Computed values

| Compound | Symmetry | Case | Method | Result | lab value |
|---|---|---|---|---|---|
| Gd1 Li1 S4 Si1 | I222 | - | r2SCAN | density 3.67 g/cm³; energy above competing phases 65 meV/atom; cohesive energy 4.63 eV/atom | - |
| NaCaAl4 | F-43m | - | r2SCAN | density 2.27 g/cm³; energy above competing phases 21 meV/atom; cohesive energy 3.08 eV/atom; states at Fermi level 0.60 per eV per atom | - |
| Br2 Tl1 | I-42m | - | vdW-DF-cx | density 5.38 g/cm³; energy above competing phases 18 meV/atom | - |
| Mg2 O4 Pb1 | Imma | - | r2SCAN | density 6.16 g/cm³; energy above competing phases 38 meV/atom; cohesive energy 4.61 eV/atom | - |
| Li2 O4 Re1 | I41md | - | r2SCAN | density 6.64 g/cm³; energy above competing phases 70 meV/atom; cohesive energy 5.11 eV/atom | - |
| boron fluoride oxide | Pbca | - | r2SCAN+D4 | density 2.75 g/cm³; energy above competing phases -15 meV/atom | - |
| chromium(III) vanadate | I41md | - | r2SCAN+U | density 4.72 g/cm³ | - |
| Fe2 Pt1 Rh1 | I4/mmm | - | r2SCAN | density 12.45 g/cm³; energy above competing phases 54 meV/atom; cohesive energy 5.35 eV/atom; states at Fermi level 0.75 per eV per atom | - |
| BaCu2Se2 | Pnma | - | PBE | density 6.35 g/cm³; energy above competing phases 3 meV/atom; cohesive energy 3.73 eV/atom | - |
| Sn3 Zr5 | P63/mcm | - | r2SCAN | density 7.40 g/cm³; energy above competing phases -29 meV/atom; cohesive energy 5.41 eV/atom; states at Fermi level 0.49 per eV per atom | - |
| TlSnF3 | P21 | - | r2SCAN+rVV10 | density 6.85 g/cm³; cohesive energy 3.94 eV/atom | - |
| Ge2 Li4 N6 Sr3 | C2/m | - | r2SCAN | density 4.39 g/cm³; energy above competing phases 35 meV/atom; cohesive energy 3.91 eV/atom | - |
| LaPtSb | F-43m | - | r2SCAN | density 9.47 g/cm³; energy above competing phases 43 meV/atom; cohesive energy 5.35 eV/atom | - |
| NiPd | I41/amd | - | PBE | density 10.32 g/cm³; energy above competing phases 40 meV/atom; cohesive energy 4.19 eV/atom; states at Fermi level 1.71 per eV per atom | - |
| Cu1 S1 Si1 | P-3m1 | - | r2SCAN | density 3.84 g/cm³; cohesive energy 4.08 eV/atom; states at Fermi level 0.056 per eV per atom | - |
| Cl4 Co1 Cs1 | P21/c | - | r2SCAN+U+rVV10 | density 3.39 g/cm³; energy above competing phases 118 meV/atom | - |
| YTiB4 | Pbam | - | r2SCAN | density 4.70 g/cm³; energy above competing phases 116 meV/atom; cohesive energy 6.35 eV/atom; states at Fermi level 0.35 per eV per atom | - |
| LuPd2Bi | Fm-3m | - | r2SCAN | density 12.51 g/cm³; cohesive energy 4.43 eV/atom; states at Fermi level 0.23 per eV per atom | - |
| Br2 Cs2 I4 Pd1 | I4/mmm | - | r2SCAN | density 4.78 g/cm³; energy above competing phases 10 meV/atom; cohesive energy 2.48 eV/atom | - |
| MnF2 | P-31m | - | r2SCAN+U+rVV10 | density 4.05 g/cm³; energy above competing phases 30 meV/atom | MnF2 (P42/mnm): density 3.98 g/cm³ (given as specific gravity) |
| O4 Th1 U1 | I4/mcm | - | r2SCAN | density 10.41 g/cm³; cohesive energy 7.73 eV/atom | - |
| Ca1 N2 Zr1 | R-3m | ISPIN = 1 | r2SCAN | density 4.98 g/cm³; cohesive energy 6.10 eV/atom | - |
| Ra2 Sr1 Te6 | I422 | - | r2SCAN+rVV10 | density 6.17 g/cm³; energy above competing phases 34 meV/atom; cohesive energy 3.60 eV/atom | - |
| Cr1 H4 Ti1 | P4/mmm | - | r2SCAN | density 4.13 g/cm³; energy above competing phases 0 meV/atom; cohesive energy 3.20 eV/atom; states at Fermi level 0.24 per eV per atom | - |